Computed values

LaAl₄ intermetallic (I4/mmm), neutral boron interstitial (Bᵢ), 25 atoms/cell
functional: DFT-LDA
density of states within about 0.4 eV of the Fermi level: 0.454 states/eV per atom